First-principles data

## ZrTa3Ge4 (#25)
PET-OMat-S (machine-learned potential) results
remark: doubtful: it relaxed to a cell whose proportions differ from the given one's by over 8%
formation energy from the elements: -0.22 eV/atom

## ordered In0.625Sc0.375N (#111)
LDA results
remark: doubtful: it includes the strain energy of another functional's geometry
formation energy from the elements: -1.01 eV/atom

## Tl2SiBrI5 (#107)
r2SCAN results
formation energy from the elements: -0.66 eV/atom

## Nb2WCN2 (#107)
r2SCAN results
formation energy from the elements: -0.60 eV/atom